Simulation summary

PBEsol run on amorphous SiO2 with 4.1 OH per nm², band of the Si-O stretch of OH bonded to Si (mixed with the bend of OH bonded to Si; motion of the slab's own bonds; the higher in wavenumber of 2 such; one mode per cell) at the reacting site before the step O-H* + O-Hf(NEtMe)3* → (O)2Hf(NEtMe)2* + HNEtMe (earlier: Hf(NEtMe)4 binds at O-H and loses NEtMe as HNEtMe), 1.5 nm² cell (remark: not checked against measurements; one small patch, and a learned potential made the glass) finished: infrared intensity per cell for polarization perpendicular to the surface = 42 km/mol